DFT results

When loss of one H atom from adsorbed CH3NH to the surface, forming CH2NH* and H*, on Si-terminated CoSi2(111) is calculated with RPBE//rev-vdW-DF2 (remark: not checked against measurements), the surface reaction energy ΔE, each adsorbate in its own cell is 0.55 eV.
We ran RPBE//r2SCAN+rVV10 on the reaction O-Hf(C5H5)(NMe2)2* + iPrOH → O-Hf(C5H5)(NMe2)(OiPr)* + HNMe2 (co-reactant's ligand exchange; following O-H* + HfCp(NMe2)3 → O-Hf(C5H5)(NMe2)2* + HNMe2; the grafted Hf is bonded to one O of the surface) on OH-terminated α-cristobalite SiO2(101), 4.9 single SiOH/nm² (lateral cell area of 1.63 nm²) (remark: not checked against measurements; other bonds change too) and found that its reaction energy with both reactants and products at infinite separation is -0.93 eV, its E(adsorbed products) − E(separated reactants), before desorption is 0.00 eV and its desorption energy of the gas-phase product is -0.93 eV.
We ran r2SCAN+rVV10//rev-vdW-DF2 on the reaction Rh(C2H4)2(Cp)* → Rh(C2H4)(Cp)* + C2H4* on Si-terminated MnP-type RhSi(011) (axes b < a < c) (remark: this method puts whole depositions too far uphill) and found that its surface reaction energy ΔE, each adsorbate in its own cell is -1.84 eV.
We ran optB88-vdW//r2SCAN+rVV10 on the reaction [C6H6N]* + MoO2Cl2 → Cl* + [C6H6N]MoO2Cl at a full inhibitor layer of aniline (bound by aniline + OH* → C6H6N* + H2O; 2.7 per nm²), less one molecule per cell, on amorphous TiO2 with 4.1 OH per nm² (1.46 nm² cell) (remark: not checked against measurements; one patch of a glass that a learned potential made) and found that its reaction energy to the adsorbed products, relative to the separated reactants is -1.35 eV.
We ran r2SCAN+rVV10 on the reaction HfCl4 → HfCl3* + Cl* at a full inhibitor layer of 3-hexyne (bound by hexyne → C6H9* + ½ H2; 3.2 per nm²), less one molecule per cell, on clean (0001) facet of Ru (slab cell with a surface area of 1.57 nm²) (remark: not checked against measurements) and found that its reaction energy to the adsorbed products, relative to the separated reactants is -1.47 eV.
When the reaction O-H* + (O)2Hf(NEtMe)2* → (O)3Hf(NEtMe)* + HNEtMe (later ligand exchange; following O-H* + Hf(NEtMe)4 → O-Hf(NEtMe)3* + HNEtMe and then O-H* + O-Hf(NEtMe)3* → (O)2Hf(NEtMe)2* + HNEtMe; the grafted Hf is bonded to two O and one OH of the surface) on hydroxylated α-Al2O3 substrate, (0001) face, bridging OH site density 15.3 nm⁻² (lateral cell area of 1.37 nm²) is calculated with RPBE//r2SCAN+rVV10 (remark: not checked against measurements), the reaction energy to the separated products is -1.05 eV, the reaction energy with products still adsorbed is -0.94 eV and the desorption energy of the gas-phase product is -0.12 eV.
We ran optB88-vdW//rev-vdW-DF2 on AlH2Cl* → AlHCl* + H* on Al/Rh-terminated RhAl(110) (remark: this method puts whole depositions too far uphill; a bond is so stretched that an adsorbate may be little more than its pieces) and found that its surface reaction energy ΔE, each adsorbate in its own cell is -0.16 eV.
We ran optB88-vdW//rev-vdW-DF2 on CCHCCHCHCHCO* → CHCHCHCCHC* + CO* on Rh(111) (remark: not checked against measurements) and found that its surface reaction energy ΔE, each adsorbate in its own cell is -0.41 eV.
When the reaction O-H* + Ru(EtCp)(NC4H4) → O-Ru(EtCp)* + pyrrole (Ru(EtCp)(NC4H4) = (ethylcyclopentadienyl)(pyrrolyl)ruthenium) on amorphous Ta2O5 with 4.7 OH per nm² (1.27 nm² cell) is calculated with optB88-vdW//r2SCAN+rVV10 (remark: not checked against measurements; one patch of a glass that a learned potential made; the slab has a lower form), the reaction energy to the adsorbed products, relative to the separated reactants is -1.32 eV, the reaction energy to the fully separated products, referenced to the separated reactants is -0.22 eV, the annealed-surface reaction energy, separated reactants to separated products is -0.51 eV and the E_des of the gaseous product is 1.10 eV.
When Al(C2H5)I2 dissociation into AlI2 and C2H5 on the Al-terminated (110) surface of γ-TiAl is calculated with r2SCAN+rVV10//rev-vdW-DF2 (remark: this method puts whole depositions too far uphill; the slab's lower magnetic state isn't used), the surface reaction energy ΔE, each adsorbate in its own cell is 0.18 eV.
When *MoOI3 → *MoI3 + *O on t-MoSi2(112) (tetragonal phase, Si-terminated) is calculated with rev-vdW-DF2 (remark: this method puts whole depositions too far uphill), the surface reaction energy ΔE, each adsorbate in its own cell is -0.81 eV.
We ran rev-vdW-DF2 on r2SCAN+rVV10 geometries on the reaction B-O + H2O → B-OH + H-O of one molecule with one B-O bond in Si28B6P4O75 model of BPSG with three B and two P for every 14 Si (at one 1.36 Å bond selected for low product energy, attacked B coordinated by 3 O, leaving O by 1 B and 1 Si, B–O–Si angle 149°) (remark: the same calculation in r2SCAN+rVV10 missed its lab check on reaction energies; the glass is a bond-switching model; other bonds change too) and found that its ΔrE relative to the infinitely separated molecule and glass, negative if exoergic is -0.80 eV.